Relaxed structures from a DFT study of W on Si's site at the 90° Shockley partial in Si (Fd-3m)

They can include metastable forms and reference structures, such as a clean host or a free molecule. Learned potentials proposed many of the starting structures, and made any amorphous part.

The defect in the dipole's cell (Si575W, charge -2), relaxed in r2SCAN:
576
Lattice="18.8602 -18.9094 0.0129 21.0645 18.9094 -0.0214 0 0 15.3992" pbc="T T T"
Si 19.645 -16.149 0.021
Si 21.833 -15.348 0.02
Si 21.744 -12.99 0.013
Si 17.301 -12.195 0.012
Si 23.928 -12.158 0.011
Si 10.555 -9.874 0.006
Si 17.268 -9.831 0.008
Si 23.905 -9.815 0.007
Si 19.49 -9.049 0.009
Si 19.519 -6.689 0.009
Si 8.259 -5.891 0.005
Si 15.068 -5.894 0.002
Si 21.745 -5.901 0.007
Si 28.349 -5.897 0.022
Si 34.755 -3.579 0.027
Si 15.165 -3.529 0.002
Si 21.85 -3.542 0.007
Si 28.427 -3.548 0.025
Si 3.676 -2.762 0.022
Si 17.437 -2.754 0.003
Si 24.082 -2.755 -0.002
Si 17.736 -0.404 0.012
Si 36.663 -0.397 -0.001
Si 1.087 0.396 0.042
Si 19.975 0.399 -0.006
Si 34.429 0.394 0.002
Si 20.268 2.748 0.003
Si 34.036 2.736 -0.006
Si 7.344 2.791 0.002
Si 13.747 2.898 0.017
Si 22.522 3.537 0
Si 15.956 3.612 0.006
Si 36.238 3.562 -0.012
Si 29.387 5.799 -0.01
Si 16.017 5.949 0.01
Si 22.628 5.896 -0.001
Si 31.625 6.639 -0.009
Si 18.229 6.717 0.003
Si 24.877 6.662 -0.002
Si 24.9 9.031 -0.003
Si 11.643 9.075 -0.007
Si 18.246 9.065 0.009
Si 27.137 9.811 0.003
Si 13.842 9.857 0.029
Si 20.456 9.852 -0.001
Si 20.416 12.209 0.003
Si 27.104 12.19 -0.004
Si 15.995 12.987 0.012
Si 22.628 12.992 -0.003
Si 22.531 15.352 0
Si 18.071 16.15 0.01
Si 30.563 -2.558 0.107
Si 3.351 -0.401 0.086
Si 7.631 0.427 0.073
Si 13.803 12.195 0.067
Si 13.347 0.616 0.263
W 31.21 -0.208 0.84
Si 11.134 0.619 1.256
Si 30.675 2.257 1.67
Si 11.717 -3.429 1.804
Si 10.581 2.871 1.76
Si 16.324 -16.14 1.938
Si 18.525 -15.346 1.946
Si 18.426 -12.989 1.936
Si 25.031 -12.955 1.922
Si 13.925 -12.231 1.929
Si 20.632 -12.202 1.935
Si 13.911 -9.849 1.921
Si 20.595 -9.847 1.931
Si 27.194 -9.806 1.906
Si 9.434 -9.055 1.932
Si 22.801 -9.051 1.933
Si 29.41 -9.068 1.927
Si 16.143 -9.049 1.935
Si 16.171 -6.677 1.938
Si 22.822 -6.705 1.931
Si 29.408 -6.743 1.933
Si 9.435 -6.649 1.924
Si 18.415 -5.901 1.935
Si 25.034 -5.932 1.924
Si 11.685 -5.829 1.865
Si 25.11 -3.591 1.924
Si 4.831 -3.542 1.95
Si 18.516 -3.539 1.938
Si 14.053 -2.701 1.906
Si 20.765 -2.75 1.929
Si 27.52 -0.517 1.918
Si 33.383 -0.462 1.927
Si 21.047 -0.399 1.91
Si 23.319 0.382 1.86
Si 37.705 0.407 1.931
Si 23.641 2.729 1.908
Si 4.081 2.761 1.935
Si 16.97 2.76 1.935
Si 32.797 3.417 1.898
Si 19.198 3.548 1.929
Si 25.948 3.454 1.894
Si 6.231 3.61 1.905
Si 12.714 3.736 1.921
Si 26.011 5.836 1.905
Si 32.772 5.813 1.905
Si 19.301 5.905 1.927
Si 12.737 6.044 1.93
Si 28.278 6.589 1.926
Si 21.529 6.694 1.922
Si 8.348 6.778 1.862
Si 14.95 6.754 1.934
Si 28.277 8.996 1.923
Si 14.948 9.084 1.944
Si 21.557 9.055 1.924
Si 23.785 9.837 1.919
Si 17.149 9.863 1.931
Si 17.105 12.208 1.933
Si 23.754 12.204 1.923
Si 19.301 12.998 1.928
Si 25.98 12.999 1.921
Si 19.197 15.35 1.926
Si 21.387 16.145 1.922
Si 21.076 18.506 1.933
Si 31.573 -5.893 2.004
Si 31.505 -3.526 2.04
Si 27.321 -2.849 1.952
Si 33.707 -2.793 1.974
Si 7.055 -2.71 1.956
Si 14.527 -0.372 2.007
Si 4.482 0.413 2.006
Si 16.743 0.404 1.958
Si 6.794 -0.342 2.109
Si 29.714 -0.024 2.577
Si 11.232 -0.342 3.462
Si 29.478 3.161 3.727
Si 9.472 3.689 3.696
Si 10.548 -9.898 3.848
Si 26.088 -9.072 3.84
Si 12.776 -9.043 3.837
Si 12.789 -6.642 3.82
Si 24.061 -2.773 3.848
Si 10.655 -2.65 3.751
Si 24.264 -0.42 3.834
Si 26.474 0.336 3.805
Si 34.415 0.39 3.834
Si 27.055 2.639 3.83
Si 20.279 2.747 3.849
Si 34.021 2.735 3.831
Si 13.688 2.786 3.825
Si 22.535 3.532 3.83
Si 36.234 3.55 3.842
Si 29.413 5.651 3.809
Si 22.639 5.896 3.838
Si 9.455 6.015 3.764
Si 31.62 6.602 3.824
Si 18.21 6.695 3.849
Si 24.892 6.663 3.823
Si 18.234 9.047 3.85
Si 24.917 9.043 3.834
Si 20.445 9.841 3.849
Si 27.16 9.839 3.835
Si 27.148 12.236 3.839
Si 22.617 12.983 3.845
Si 22.513 15.341 3.846
Si 19.649 -16.147 3.872
Si 21.835 -15.345 3.872
Si 15.083 -12.998 3.853
Si 21.737 -12.995 3.862
Si 17.301 -12.206 3.862
Si 23.928 -12.197 3.857
Si 23.89 -9.854 3.855
Si 17.267 -9.843 3.856
Si 19.49 -9.059 3.857
Si 19.517 -6.7 3.855
Si 26.086 -6.747 3.853
Si 28.3 -6.04 3.86
Si 15.049 -5.873 3.86
Si 21.739 -5.909 3.855
Si 8.321 -5.812 3.857
Si 28.297 -3.736 3.882
Si 21.837 -3.555 3.852
Si 34.807 -3.592 3.883
Si 15.122 -3.495 3.868
Si 8.307 -3.395 3.852
Si 3.651 -2.769 3.865
Si 17.414 -2.743 3.864
Si 3.334 -0.407 3.874
Si 17.717 -0.393 3.918
Si 36.663 -0.399 3.866
Si 1.101 0.402 3.858
Si 13.428 0.428 3.899
Si 19.987 0.396 3.867
Si 7.299 2.894 3.857
Si 15.904 3.561 3.854
Si 15.994 5.915 3.855
Si 11.646 6.786 3.85
Si 11.64 9.107 3.856
Si 13.849 9.858 3.867
Si 13.823 12.19 3.882
Si 20.408 12.197 3.85
Si 16.016 12.976 3.871
Si 18.107 16.151 3.862
Si 30.428 -2.868 4.056
Si 7.705 0.603 4.125
Si 29.798 -0.694 4.805
Si 9.909 0.609 5.125
Si 27.575 -0.648 5.612
Si 10.45 2.854 5.627
Si 11.705 -3.439 5.736
Si 25.914 3.495 5.728
Si 25.996 5.861 5.749
Si 28.274 6.572 5.717
Si 8.36 6.75 5.715
Si 28.277 8.986 5.741
Si 16.316 -16.149 5.796
Si 18.52 -15.355 5.8
Si 18.421 -12.997 5.791
Si 25.027 -12.946 5.796
Si 13.944 -12.211 5.777
Si 20.627 -12.21 5.79
Si 20.586 -9.856 5.786
Si 13.915 -9.836 5.764
Si 27.196 -9.827 5.761
Si 9.433 -9.066 5.771
Si 16.148 -9.05 5.778
Si 22.791 -9.068 5.781
Si 29.401 -9.061 5.796
Si 9.432 -6.661 5.777
Si 16.175 -6.684 5.776
Si 22.804 -6.725 5.783
Si 29.397 -6.74 5.805
Si 25.011 -5.962 5.78
Si 31.604 -5.999 5.845
Si 18.418 -5.908 5.779
Si 11.677 -5.839 5.757
Si 4.814 -3.557 5.779
Si 25.049 -3.634 5.787
Si 18.522 -3.549 5.778
Si 27.25 -2.933 5.793
Si 20.769 -2.755 5.779
Si 33.706 -2.798 5.801
Si 7.024 -2.712 5.769
Si 14.012 -2.695 5.816
Si 21.039 -0.405 5.791
Si 33.445 -0.436 5.772
Si 4.317 0.404 5.829
Si 16.584 0.411 5.842
Si 23.27 0.397 5.771
Si 37.76 0.406 5.771
Si 30.652 2.644 5.807
Si 23.622 2.741 5.758
Si 4.082 2.769 5.786
Si 16.956 2.754 5.78
Si 19.193 3.541 5.769
Si 32.87 3.503 5.775
Si 6.239 3.628 5.802
Si 12.662 3.59 5.752
Si 12.707 5.937 5.76
Si 19.299 5.902 5.772
Si 32.788 5.873 5.761
Si 14.916 6.713 5.778
Si 21.529 6.686 5.763
Si 21.556 9.047 5.769
Si 14.931 9.056 5.789
Si 17.143 9.826 5.779
Si 23.785 9.825 5.76
Si 17.114 12.168 5.78
Si 23.749 12.192 5.765
Si 19.304 12.988 5.78
Si 25.971 12.987 5.759
Si 19.213 15.343 5.782
Si 21.404 16.144 5.78
Si 21.142 18.512 5.784
Si 31.575 -3.681 5.905
Si 6.527 -0.376 5.885
Si 14.262 -0.333 5.944
Si 31.266 0.371 6.232
Si 9.814 -0.374 7.31
Si 10.404 -2.684 7.593
Si 26.689 0.331 7.578
Si 27.021 2.685 7.644
Si 9.468 3.676 7.587
Si 9.446 5.999 7.641
Si 19.65 -16.151 7.727
Si 21.836 -15.35 7.724
Si 15.072 -13.001 7.711
Si 21.744 -12.992 7.715
Si 17.293 -12.206 7.716
Si 23.928 -12.162 7.713
Si 10.547 -9.876 7.704
Si 17.26 -9.841 7.71
Si 23.9 -9.821 7.709
Si 12.783 -9.058 7.69
Si 19.484 -9.056 7.71
Si 26.108 -9.038 7.687
Si 12.81 -6.672 7.67
Si 19.511 -6.695 7.711
Si 26.126 -6.699 7.703
Si 8.258 -5.892 7.699
Si 15.065 -5.898 7.702
Si 21.737 -5.907 7.709
Si 28.34 -5.933 7.728
Si 28.381 -3.589 7.739
Si 34.8 -3.628 7.708
Si 8.181 -3.517 7.695
Si 15.162 -3.531 7.702
Si 21.832 -3.547 7.712
Si 3.679 -2.764 7.724
Si 17.434 -2.755 7.703
Si 24.061 -2.76 7.707
Si 17.728 -0.403 7.713
Si 24.393 -0.413 7.652
Si 36.725 -0.409 7.697
Si 19.963 0.4 7.696
Si 34.507 0.36 7.678
Si 20.266 2.75 7.696
Si 34.017 2.702 7.713
Si 7.345 2.789 7.702
Si 13.748 2.899 7.714
Si 29.342 3.408 7.67
Si 22.522 3.538 7.684
Si 36.228 3.544 7.708
Si 15.956 3.614 7.702
Si 29.365 5.806 7.677
Si 22.627 5.897 7.689
Si 16.017 5.951 7.704
Si 31.611 6.632 7.683
Si 11.65 6.743 7.682
Si 18.23 6.715 7.701
Si 24.878 6.662 7.677
Si 24.899 9.031 7.686
Si 11.645 9.065 7.692
Si 18.246 9.062 7.707
Si 13.851 9.828 7.726
Si 20.458 9.848 7.698
Si 27.139 9.801 7.67
Si 20.419 12.204 7.704
Si 27.105 12.184 7.679
Si 16.018 12.947 7.702
Si 22.631 12.988 7.697
Si 22.534 15.348 7.704
Si 18.1 16.135 7.706
Si 3.363 -0.402 7.8
Si 1.105 0.396 7.766
Si 7.63 0.425 7.774
Si 13.825 12.159 7.76
Si 30.599 -2.85 7.861
Si 13.349 0.616 7.961
Si 31.157 -0.612 8.397
Si 11.136 0.617 8.954
Si 11.716 -3.425 9.503
Si 33.336 -0.601 9.453
Si 10.583 2.869 9.46
Si 16.324 -16.15 9.649
Si 18.526 -15.35 9.649
Si 18.425 -12.992 9.638
Si 25.03 -12.961 9.623
Si 13.895 -12.26 9.632
Si 20.631 -12.201 9.637
Si 13.891 -9.867 9.624
Si 20.597 -9.844 9.632
Si 27.189 -9.82 9.608
Si 16.13 -9.065 9.636
Si 29.406 -9.095 9.628
Si 9.431 -9.044 9.628
Si 22.804 -9.044 9.634
Si 29.399 -6.777 9.638
Si 16.161 -6.688 9.639
Si 22.83 -6.694 9.632
Si 9.433 -6.641 9.621
Si 18.406 -5.908 9.637
Si 25.044 -5.911 9.626
Si 11.684 -5.825 9.563
Si 25.129 -3.559 9.627
Si 4.833 -3.548 9.648
Si 18.507 -3.544 9.641
Si 20.754 -2.753 9.633
Si 14.052 -2.699 9.606
Si 21.023 -0.4 9.619
Si 27.579 -0.433 9.582
Si 23.286 0.392 9.575
Si 23.618 2.74 9.605
Si 4.085 2.757 9.637
Si 16.971 2.763 9.633
Si 32.73 3.375 9.624
Si 19.201 3.55 9.628
Si 25.912 3.49 9.592
Si 6.234 3.606 9.607
Si 12.716 3.733 9.62
Si 32.72 5.793 9.61
Si 19.303 5.906 9.627
Si 25.991 5.866 9.602
Si 12.739 6.041 9.631
Si 28.249 6.641 9.608
Si 14.954 6.744 9.634
Si 21.532 6.693 9.62
Si 8.346 6.768 9.563
Si 28.265 9.031 9.605
Si 14.954 9.071 9.649
Si 21.558 9.054 9.624
Si 23.788 9.834 9.616
Si 17.153 9.855 9.635
Si 17.11 12.199 9.644
Si 23.755 12.201 9.623
Si 19.304 12.991 9.632
Si 25.982 12.992 9.613
Si 19.198 15.342 9.636
Si 21.388 16.14 9.628
Si 21.072 18.5 9.648
Si 31.591 -6.011 9.722
Si 33.741 -2.897 9.656
Si 27.345 -2.79 9.66
Si 7.055 -2.712 9.656
Si 14.527 -0.37 9.709
Si 4.49 0.41 9.715
Si 16.743 0.407 9.662
Si 37.692 0.395 9.657
Si 30.372 2.647 9.67
Si 31.565 -3.69 9.795
Si 6.799 -0.344 9.813
Si 29.769 0.346 9.983
Si 11.233 -0.341 11.162
Si 9.474 3.685 11.396
Si 10.548 -9.873 11.55
Si 26.089 -9.068 11.539
Si 12.775 -9.031 11.539
Si 12.79 -6.632 11.519
Si 24.068 -2.756 11.548
Si 10.656 -2.649 11.451
Si 24.288 -0.4 11.524
Si 36.535 -0.414 11.534
Si 34.207 0.323 11.501
Si 26.505 0.373 11.481
Si 26.986 2.705 11.548
Si 33.975 2.698 11.535
Si 13.69 2.787 11.527
Si 22.531 3.537 11.54
Si 36.203 3.525 11.537
Si 22.636 5.901 11.542
Si 9.455 6.009 11.465
Si 31.608 6.635 11.54
Si 24.886 6.673 11.535
Si 24.915 9.05 11.539
Si 27.155 9.851 11.537
Si 27.146 12.243 11.538
Si 22.618 12.98 11.548
Si 19.655 -16.15 11.571
Si 21.838 -15.345 11.57
Si 15.064 -13.016 11.554
Si 21.739 -12.994 11.561
Si 17.287 -12.217 11.559
Si 23.929 -12.195 11.557
Si 17.262 -9.851 11.556
Si 23.892 -9.852 11.554
Si 19.486 -9.062 11.556
Si 19.518 -6.701 11.555
Si 26.092 -6.74 11.55
Si 28.305 -6.035 11.556
Si 15.05 -5.869 11.561
Si 21.741 -5.904 11.555
Si 8.321 -5.81 11.558
Si 28.327 -3.727 11.564
Si 34.788 -3.595 11.621
Si 15.122 -3.491 11.568
Si 21.843 -3.549 11.551
Si 8.308 -3.394 11.553
Si 3.651 -2.776 11.566
Si 17.413 -2.74 11.567
Si 3.333 -0.413 11.578
Si 17.716 -0.389 11.624
Si 1.097 0.398 11.567
Si 13.429 0.429 11.6
Si 19.986 0.399 11.579
Si 20.276 2.75 11.552
Si 7.302 2.891 11.558
Si 29.307 3.476 11.589
Si 15.907 3.561 11.556
Si 15.996 5.914 11.56
Si 29.344 5.851 11.558
Si 18.212 6.696 11.553
Si 11.647 6.778 11.552
Si 18.234 9.049 11.559
Si 11.64 9.098 11.562
Si 13.857 9.828 11.581
Si 20.447 9.839 11.552
Si 13.832 12.151 11.621
Si 20.407 12.197 11.557
Si 16.009 12.971 11.579
Si 22.511 15.338 11.552
Si 18.087 16.149 11.562
Si 30.461 -2.864 11.72
Si 7.71 0.6 11.827
Si 29.902 -0.602 12.163
Si 9.912 0.609 12.828
Si 27.703 -0.625 13.206
Si 10.452 2.854 13.329
Si 11.706 -3.436 13.436
Si 37.676 0.394 13.448
Si 8.359 6.75 13.414
Si 16.309 -16.152 13.484
Si 18.515 -15.358 13.489
Si 18.418 -12.998 13.487
Si 25.027 -12.946 13.495
Si 13.941 -12.204 13.475
Si 20.626 -12.208 13.486
Si 20.59 -9.852 13.484
Si 13.917 -9.83 13.462
Si 27.195 -9.826 13.46
Si 9.432 -9.054 13.48
Si 22.796 -9.059 13.478
Si 29.398 -9.057 13.495
Si 16.15 -9.046 13.477
Si 9.433 -6.653 13.479
Si 16.179 -6.679 13.474
Si 22.816 -6.713 13.48
Si 29.393 -6.737 13.506
Si 31.587 -5.97 13.545
Si 18.422 -5.903 13.478
Si 25.024 -5.941 13.475
Si 11.679 -5.833 13.458
Si 4.816 -3.56 13.481
Si 25.086 -3.606 13.474
Si 18.528 -3.545 13.477
Si 27.294 -2.9 13.47
Si 20.777 -2.75 13.479
Si 33.643 -2.774 13.516
Si 7.025 -2.714 13.47
Si 14.013 -2.693 13.517
Si 21.066 -0.401 13.492
Si 33.272 -0.422 13.539
Si 4.321 0.403 13.526
Si 16.584 0.412 13.546
Si 23.308 0.398 13.48
Si 23.615 2.749 13.473
Si 30.586 2.725 13.453
Si 4.083 2.769 13.484
Si 16.958 2.754 13.484
Si 19.194 3.542 13.475
Si 25.895 3.51 13.474
Si 32.835 3.511 13.47
Si 6.239 3.628 13.501
Si 12.664 3.591 13.454
Si 12.707 5.937 13.464
Si 19.299 5.902 13.476
Si 25.989 5.879 13.469
Si 32.787 5.878 13.462
Si 14.918 6.71 13.486
Si 21.53 6.686 13.47
Si 28.246 6.655 13.487
Si 21.557 9.048 13.473
Si 28.262 9.037 13.469
Si 14.933 9.052 13.506
Si 17.139 9.837 13.486
Si 23.786 9.826 13.468
Si 17.103 12.183 13.497
Si 23.75 12.192 13.469
Si 19.295 12.995 13.482
Si 25.973 12.984 13.465
Si 19.195 15.353 13.489
Si 21.39 16.145 13.479
Si 21.089 18.509 13.466
Si 31.513 -3.65 13.637
Si 6.529 -0.377 13.584
Si 14.262 -0.331 13.646
Si 31.059 0.438 13.864
Si 9.815 -0.374 15.011
Si 26.811 0.315 15.241
Si 10.405 -2.684 15.295
Si 24.474 -0.415 15.343
Si 27.077 2.675 15.346
Si 9.468 3.68 15.287
Si 9.446 6.003 15.341
Si 15.085 -12.986 15.404
Si 12.788 -9.052 15.39
Si 26.112 -9.025 15.383
Si 12.814 -6.668 15.369
Si 26.137 -6.683 15.398
Si 8.183 -3.516 15.397
Si 29.396 3.406 15.387
Si 11.649 6.752 15.383
